Calculated properties

α-quartz SiO2(0001) with 9.7 geminal silanols per nm², etch step (*O)SiF3 + ClF3(g) → *OClF2 + SiF4(g) (ClF3 breaking the last Si-O back bond; once the site has reacted with 1 HF), 1.44 nm² cell by r²SCAN+rVV10 (remark: this method missed its lab check on barriers; a lower path may exist) => activation barrier (from the adsorbed state) 1.14 eV, transition-state energy (relative to the separated reactants) 0.63 eV, reverse barrier (from the adsorbed products) 0.77 eV